DFT results

Formula; System; Functional; Remark; Result
Pd/Si-terminated Fe2P-type Pd2Si(0001) with one adsorbed F atom per cell; cut with its top layer 1.75 Å above the next (Pd/Si) layer, termination variant 1, 145 Å² surface cell; LAK + Boltzmann transport; the same calculation in r2SCAN missed its lab check on pure metals; "diffusivity of surface scattering, 1 - p (0 if perfectly specular) 0.190; thickness-normalized surface resistivity contribution, Δρ·t per surface, thick film 9.15 μΩ cm nm; diffuse electron scattering cross section per defect 19.1 Å²; Δ(ρt) relative to the clean surface, per defect per nm² 9.19 μΩ cm nm"
Al-terminated C2/m CuAl(001) roughened by a half-monolayer strip of its own atoms between two straight steps; cut with its top layer 0.22 Å above the next (Al) layer, termination variant 1, steps about 12.0 Å apart, 97 Å² surface cell, cell with β = 125°; LAK + Boltzmann transport; "the same calculation in r2SCAN missed its lab check on pure metals; the bare face reconstructs in a wider cell"; "diffusivity of surface scattering, 1 - p (0 if perfectly specular) 0.709; direction-averaged (ρ − ρ_bulk)·d per surface of a thick film 16.67 μΩ cm nm; Δρ·d per surface (thick-film limit, current along [010], parallel to the steps) 7.54 μΩ cm nm; thick-film resistivity increase times thickness per surface for current along [100], perpendicular to the steps 25.66 μΩ cm nm"
Si adatom on bcc Mo(100), one per surface cell; slab cell with in-plane area A = 159 Å^2; PBEsol + Boltzmann transport; "the same calculation in r2SCAN missed its lab check; the bare face reconstructs in this cell"; "diffusivity of surface scattering, 1 - p (0 if perfectly specular) 0.719; thickness-normalized surface resistivity contribution, Δρ·t per surface, thick film 8.81 μΩ cm nm; diffuse electron scattering cross section per defect 15.4 Å²; Δ(ρt) relative to the clean surface, per defect per nm² 1.88 μΩ cm nm"
fcc Cu(100) surface with one Ta adatom per surface cell; slab cell with in-plane area A = 102 Å^2; LAK + Boltzmann transport; the same calculation in r2SCAN missed its lab check; "diffusivity of surface scattering, 1 - p (0 if perfectly specular) 0.665; thickness-normalized surface resistivity contribution, Δρ·t per surface, thick film 7.59 μΩ cm nm; diffuse electron scattering cross section per defect 67.3 Å²; Δ(ρt) relative to the clean surface, per defect per nm² 7.68 μΩ cm nm"
fcc Rh(110) slab with a clean, flat surface; slab cell with in-plane area A = 123 Å^2; r2SCAN + Boltzmann transport; this method missed its lab check; "diffusivity of surface scattering, 1 - p (0 if perfectly specular) 0.507; direction-averaged (ρ − ρ_bulk)·d per surface of a thick film 3.03 μΩ cm nm; resistivity size-effect coefficient per surface, Δρ × t, thick-film limit, transport along [11̄0] 2.31 μΩ cm nm; resistivity size-effect coefficient per surface, Δρ × t, thick-film limit, transport along [001] 3.75 μΩ cm nm; drift-momentum loss fraction 1 − p on electron scattering, as calculated before relaxation (specular = 0) 0.582; slope of film resistivity versus inverse thickness per surface, thick-film limit, if surface scattering were fully diffuse 5.97 μΩ cm nm"
Al/Ti-terminated D022 Al3Ti(001) with a flat, clean surface; primitive surface cell; LAK + Boltzmann transport; the same calculation in r2SCAN missed its lab check on pure metals; "diffusivity of surface scattering, 1 - p (0 if perfectly specular) 0.117; thickness-normalized surface resistivity contribution, Δρ·t per surface, thick film 2.80 μΩ cm nm; drift-momentum loss fraction 1 − p on electron scattering, as calculated before relaxation (specular = 0) 0.100; slope of film resistivity versus inverse thickness per surface, thick-film limit, if surface scattering were fully diffuse 23.98 μΩ cm nm"
hcp Ru(112̄0) surface with a single O adatom per surface supercell; slab cell with in-plane area A = 80 Å^2; LAK + Boltzmann transport; the same calculation in r2SCAN missed its lab check; "diffusivity of surface scattering, 1 - p (0 if perfectly specular) 0.735; direction-averaged (ρ − ρ_bulk)·d per surface of a thick film 5.64 μΩ cm nm; resistivity size-effect coefficient per surface, Δρ × t, thick-film limit, transport along [0001] 3.00 μΩ cm nm; resistivity size-effect coefficient per surface, Δρ × t, thick-film limit, transport along [11̄00] 8.29 μΩ cm nm; diffuse electron scattering cross section per defect 7.2 Å²; Δ(ρt) relative to the clean surface, per defect per nm² 0.55 μΩ cm nm"
hcp Ru(0001) under a graphene monolayer; slab cell with in-plane area A = 101 Å^2; r2SCAN + Boltzmann transport; this method missed its lab check; "diffusivity of surface scattering, 1 - p (0 if perfectly specular) 0.329; thickness-normalized surface resistivity contribution, Δρ·t per surface, thick film 2.35 μΩ cm nm"
thin melt-and-quench SiC overlayer on the (110) surface of CsCl-type IrAl; 43×10¹⁴ atoms/cm² in the layer, 2-sample average, 101 Å² lateral cell; r2SCAN + Boltzmann transport; "this method missed its lab check on pure metals; a learned potential made the layer; a wider cell would probably scatter more"; "diffusivity of surface scattering, 1 - p (0 if perfectly specular) 0.367; direction-averaged (ρ − ρ_bulk)·d per surface of a thick film 15.95 μΩ cm nm; resistivity size-effect coefficient per surface, Δρ × t, thick-film limit, transport along [001] 9.47 μΩ cm nm; resistivity size-effect coefficient per surface, Δρ × t, thick-film limit, transport along [11̄0] 22.22 μΩ cm nm"
Al-terminated L12 Al3Sc(100) with a flat, clean surface; slab cell with in-plane area A = 134 Å^2; PBEsol + Boltzmann transport; the same calculation in r2SCAN missed its lab check on pure metals; "diffusivity of surface scattering, 1 - p (0 if perfectly specular) 0.019; thickness-normalized surface resistivity contribution, Δρ·t per surface, thick film 0.50 μΩ cm nm; drift-momentum loss fraction 1 − p on electron scattering, as calculated before relaxation (specular = 0) 0.024; slope of film resistivity versus inverse thickness per surface, thick-film limit, if surface scattering were fully diffuse 26.62 μΩ cm nm"
fcc Al(111) roughened by a half-monolayer strip of its own atoms between two straight steps; terrace width of about 14.7 Å, 83 Å² surface unit cell; PBEsol + Boltzmann transport; the same calculation in r2SCAN missed its lab check; "diffusivity of surface scattering, 1 - p (0 if perfectly specular) 0.623; direction-averaged (ρ − ρ_bulk)·d per surface of a thick film 5.56 μΩ cm nm; Δρ·d per surface (thick-film limit, current along [101̄], parallel to the steps) 4.39 μΩ cm nm; thick-film resistivity increase times thickness per surface for current along [12̄1], perpendicular to the steps 6.74 μΩ cm nm"
Si-terminated MnP-type NiSi(001) with 7.8 O atoms per nm², deposited at random and annealed; mean of 2 samples, cut with its top layer 0.59 Å above the next (Ni) layer, 103 Å² surface cell; LAK + Boltzmann transport; "the same calculation in r2SCAN missed its lab check on pure metals; the bare face reconstructs in this cell"; "diffusivity of surface scattering, 1 - p (0 if perfectly specular) 0.605; direction-averaged (ρ − ρ_bulk)·d per surface of a thick film 10.86 μΩ cm nm; resistivity size-effect coefficient per surface, Δρ × t, thick-film limit, transport along [010] 16.13 μΩ cm nm; resistivity size-effect coefficient per surface, Δρ × t, thick-film limit, transport along [100] 5.65 μΩ cm nm"
bcc W(110) under a thin melt-quenched SiO2 layer deposited with about 4 extra O atoms per nm²; 44×10¹⁴ atoms/cm² in the layer, 2-sample average, 114 Å² lateral cell; PBEsol + Boltzmann transport; "the same calculation in r2SCAN missed its lab check; a learned potential made the layer"; "diffusivity of surface scattering, 1 - p (0 if perfectly specular) 0.649; direction-averaged (ρ − ρ_bulk)·d per surface of a thick film 8.71 μΩ cm nm; resistivity size-effect coefficient per surface, Δρ × t, thick-film limit, transport along [001] 10.78 μΩ cm nm; resistivity size-effect coefficient per surface, Δρ × t, thick-film limit, transport along [11̄0] 6.63 μΩ cm nm"
L10 TiAl(111) with 8.1 O atoms per nm², deposited at random and annealed; averaged over 2 independent structures, in-plane cell area 111 Å²; LAK + Boltzmann transport; the same calculation in r2SCAN missed its lab check on pure metals; "diffusivity of surface scattering, 1 - p (0 if perfectly specular) 0.835; direction-averaged (ρ − ρ_bulk)·d per surface of a thick film 15.21 μΩ cm nm; resistivity size-effect coefficient per surface, Δρ × t, thick-film limit, transport along [11̄0] 11.58 μΩ cm nm; resistivity size-effect coefficient per surface, Δρ × t, thick-film limit, transport along [112̄] 18.82 μΩ cm nm"
fcc Ir(100) under a thin melt-quenched IrO2 layer; layer of 43 atoms per nm², mean of 2 samples, 118 Å² surface cell; r2SCAN + Boltzmann transport; "this method missed its lab check; a learned potential made the layer"; "diffusivity of surface scattering, 1 - p (0 if perfectly specular) 0.907; thickness-normalized surface resistivity contribution, Δρ·t per surface, thick film 6.72 μΩ cm nm"
fcc Ir(111) roughened by a compact island of about half a monolayer of its own atoms; 102 Å² surface cell; PBEsol + spin-orbit coupling + Boltzmann transport; the same calculation in r2SCAN missed its lab check; "diffusivity of surface scattering, 1 - p (0 if perfectly specular) 0.806; thickness-normalized surface resistivity contribution, Δρ·t per surface, thick film 5.02 μΩ cm nm"